Simulation summary

Within r2SCAN meta-GGA, AuGa2Ti5 (I4/mcm) is found to have an average volume of titanium atoms by Bader partitioning of 12.5 Å³, an average volume of gold atoms by Bader partitioning of 28.0 Å³ and an average volume of gallium atoms by Bader partitioning of 21.6 Å³.
Within r2SCAN meta-GGA, MoCr4Ga (F-43m) is found to have an average volume of molybdenum atoms by Bader partitioning of 16.3 Å³, an average volume of chromium atoms by Bader partitioning of 11.4 Å³ and an average volume of gallium atoms by Bader partitioning of 13.8 Å³.
Within r2SCAN meta-GGA, V5Zn (Cmmm) is found to have an average volume of vanadium atoms by Bader partitioning of 13.2 Å³ and an average volume of zinc atoms by Bader partitioning of 16.0 Å³.
Ag2Cl2HgS (Cmc21) was studied in r2SCAN+rVV10, where its average volume of silver atoms by Bader partitioning equals 20.9 Å³, its average volume of mercury atoms by Bader partitioning equals 22.6 Å³, its average volume of sulfur atoms by Bader partitioning equals 24.2 Å³ and its average volume of chlorine atoms by Bader partitioning equals 25.9 Å³.
Co3Fe4 (R-3m) was studied in r2SCAN meta-GGA, where its average volume of iron atoms by Bader partitioning equals 11.2 Å³ and its average volume of cobalt atoms by Bader partitioning equals 11.6 Å³.
Cl8KSn2Ti (P2/m) was studied in r2SCAN+U+rVV10, where its average volume of potassium atoms by Bader partitioning equals 20.2 Å³, its average volume of titanium atoms by Bader partitioning equals 9.7 Å³, its average volume of tin atoms by Bader partitioning equals 23.0 Å³ and its average volume of chlorine atoms by Bader partitioning equals 32.5 Å³.
AgI6TlV (C2) was studied in r2SCAN+U+rVV10, where its average volume of thallium atoms by Bader partitioning equals 31.7 Å³, its average volume of silver atoms by Bader partitioning equals 19.6 Å³, its average volume of vanadium atoms by Bader partitioning equals 11.8 Å³ and its average volume of iodine atoms by Bader partitioning equals 45.5 Å³.
Ga6LaPd (P4/mmm) was studied in r2SCAN meta-GGA, where its average volume of lanthanum atoms by Bader partitioning equals 23.1 Å³, its average volume of palladium atoms by Bader partitioning equals 19.9 Å³ and its average volume of gallium atoms by Bader partitioning equals 18.2 Å³.
Br3H2K3 (C2/m) was studied in r2SCAN+rVV10, where its average volume of potassium atoms by Bader partitioning equals 22.0 Å³, its average volume of hydrogen atoms by Bader partitioning equals 9.1 Å³ and its average volume of bromine atoms by Bader partitioning equals 47.7 Å³.
Ge2Ni3Sr (P63/mmc) was studied in r2SCAN meta-GGA, where its average volume of strontium atoms by Bader partitioning equals 19.2 Å³, its average volume of nickel atoms by Bader partitioning equals 13.7 Å³ and its average volume of germanium atoms by Bader partitioning equals 19.6 Å³.
C12H12FeN10O2 (P21/c) was studied in r2SCAN+rVV10, where its average volume of iron atoms by Bader partitioning equals 8.3 Å³, its average volume of carbon atoms by Bader partitioning equals 9.7 Å³, its average volume of oxygen atoms by Bader partitioning equals 16.1 Å³, its average volume of nitrogen atoms by Bader partitioning equals 12.0 Å³ and its average volume of hydrogen atoms by Bader partitioning equals 4.7 Å³.
La2SiP (Cmcm) was studied in r2SCAN+rVV10, where its average volume of lanthanum atoms by Bader partitioning equals 24.0 Å³, its average volume of silicon atoms by Bader partitioning equals 27.9 Å³ and its average volume of phosphorus atoms by Bader partitioning equals 32.4 Å³.
Within r2SCAN meta-GGA, Pt7Si2Sn (I4/mmm) is found to have an average volume of platinum atoms by Bader partitioning of 18.5 Å³, an average volume of tin atoms by Bader partitioning of 13.9 Å³ and an average volume of silicon atoms by Bader partitioning of 7.3 Å³.
Within r2SCAN+rVV10, CNb2S2 (R-3m) is found to have an average volume of niobium atoms by Bader partitioning of 11.4 Å³, an average volume of carbon atoms by Bader partitioning of 12.0 Å³ and an average volume of sulfur atoms by Bader partitioning of 22.7 Å³.
Within r2SCAN+rVV10, Li2PaTe3 (C2/m) is found to have an average volume of lithium atoms by Bader partitioning of 4.3 Å³, an average volume of protactinium atoms by Bader partitioning of 23.0 Å³ and an average volume of tellurium atoms by Bader partitioning of 46.7 Å³.
Within r2SCAN meta-GGA, Cl6Gd3N (P-1) is found to have an average volume of gadolinium atoms by Bader partitioning of 16.2 Å³, an average volume of nitrogen atoms by Bader partitioning of 15.1 Å³ and an average volume of chlorine atoms by Bader partitioning of 29.5 Å³.
NaTl2AcBr6 (P21/c) was studied in r2SCAN+rVV10, where its average volume of sodium atoms by Bader partitioning equals 9.5 Å³, its average volume of thallium atoms by Bader partitioning equals 32.1 Å³, its average volume of actinium atoms by Bader partitioning equals 25.1 Å³ and its average volume of bromine atoms by Bader partitioning equals 41.0 Å³.
MnSiTa (P-62m) was studied in r2SCAN meta-GGA, where its average volume of tantalum atoms by Bader partitioning equals 14.4 Å³, its average volume of manganese atoms by Bader partitioning equals 11.7 Å³ and its average volume of silicon atoms by Bader partitioning equals 15.9 Å³.
Within r2SCAN meta-GGA, CuTaTe2 (P21/m) is found to have an average volume of copper atoms by Bader partitioning of 14.3 Å³, an average volume of tantalum atoms by Bader partitioning of 16.5 Å³ and an average volume of tellurium atoms by Bader partitioning of 29.4 Å³.
Within r2SCAN+rVV10, Tl2In2Se3 (C2/m) is found to have an average volume of thallium atoms by Bader partitioning of 31.4 Å³, an average volume of indium atoms by Bader partitioning of 24.8 Å³ and an average volume of selenium atoms by Bader partitioning of 33.8 Å³.
ScMo2AlC2 (P63/mmc) was studied in r2SCAN meta-GGA, where its average volume of scandium atoms by Bader partitioning equals 8.7 Å³, its average volume of molybdenum atoms by Bader partitioning equals 15.7 Å³, its average volume of aluminum atoms by Bader partitioning equals 13.3 Å³ and its average volume of carbon atoms by Bader partitioning equals 11.5 Å³.
Within r2SCAN meta-GGA, MgS10Ti5 (P-1) is found to have an average volume of magnesium atoms by Bader partitioning of 5.7 Å³, an average volume of titanium atoms by Bader partitioning of 8.9 Å³ and an average volume of sulfur atoms by Bader partitioning of 26.2 Å³.
Within r2SCAN meta-GGA, La2LuO7Sb (Imma) is found to have an average volume of lanthanum atoms by Bader partitioning of 18.3 Å³, an average volume of lutetium atoms by Bader partitioning of 12.0 Å³, an average volume of antimony atoms by Bader partitioning of 9.2 Å³ and an average volume of oxygen atoms by Bader partitioning of 14.3 Å³.
Ag2AuMn (I-4m2) was studied in r2SCAN meta-GGA, where its average volume of manganese atoms by Bader partitioning equals 12.2 Å³, its average volume of silver atoms by Bader partitioning equals 17.2 Å³ and its average volume of gold atoms by Bader partitioning equals 21.2 Å³.
La2MgTe4 (I-42d) was studied in r2SCAN+rVV10, where its average volume of magnesium atoms by Bader partitioning equals 7.8 Å³, its average volume of lanthanum atoms by Bader partitioning equals 23.0 Å³ and its average volume of tellurium atoms by Bader partitioning equals 41.5 Å³.
Within r2SCAN+rVV10, Cl6LiScSr (P-31c) is found to have an average volume of lithium atoms by Bader partitioning of 3.6 Å³, an average volume of strontium atoms by Bader partitioning of 19.1 Å³, an average volume of scandium atoms by Bader partitioning of 9.6 Å³ and an average volume of chlorine atoms by Bader partitioning of 32.2 Å³.
Al2La3Pd6 (Im-3m) was studied in r2SCAN meta-GGA, where its average volume of lanthanum atoms by Bader partitioning equals 24.2 Å³, its average volume of palladium atoms by Bader partitioning equals 21.2 Å³ and its average volume of aluminum atoms by Bader partitioning equals 13.0 Å³.
SrMg2Br6 (P-31m) was studied in r2SCAN+rVV10, where its average volume of strontium atoms by Bader partitioning equals 19.8 Å³, its average volume of magnesium atoms by Bader partitioning equals 5.9 Å³ and its average volume of bromine atoms by Bader partitioning equals 39.0 Å³.
HoBi2O4Br (P4/mmm) was studied in r2SCAN meta-GGA, where its average volume of holmium atoms by Bader partitioning equals 12.7 Å³, its average volume of bismuth atoms by Bader partitioning equals 20.1 Å³, its average volume of oxygen atoms by Bader partitioning equals 13.2 Å³ and its average volume of bromine atoms by Bader partitioning equals 32.7 Å³.
Bi2Pd9V (P4/mmm) was studied in r2SCAN meta-GGA, where its average volume of vanadium atoms by Bader partitioning equals 10.5 Å³, its average volume of palladium atoms by Bader partitioning equals 16.5 Å³ and its average volume of bismuth atoms by Bader partitioning equals 18.7 Å³.
Within r2SCAN meta-GGA, AsBiRh2Zr2 (Pm) is found to have an average volume of zirconium atoms by Bader partitioning of 14.9 Å³, an average volume of rhodium atoms by Bader partitioning of 21.2 Å³, an average volume of bismuth atoms by Bader partitioning of 27.0 Å³ and an average volume of arsenic atoms by Bader partitioning of 22.7 Å³.
MoRh2V3 (Cmmm) was studied in r2SCAN meta-GGA, where its average volume of vanadium atoms by Bader partitioning equals 10.0 Å³, its average volume of molybdenum atoms by Bader partitioning equals 16.9 Å³ and its average volume of rhodium atoms by Bader partitioning equals 18.4 Å³.